Computed values

Within DFT-r2SCAN, Ni$_{5}$GeSi in No. 123 (-1% biaxial strain in the (110) plane) is found to have a lattice parameter along the a axis of 3.619 angstrom, a length of lattice vector c of 6.073 angstrom, a mass density of 8.230 g/cm³, an average distance from each atom to its closest neighbor of 2.318 angstrom, a shortest Ni–X distance (X in the first shell) of 2.254 angstrom and a maximum first-shell Ni–neighbour separation r$_{max}$ of 2.687 angstrom.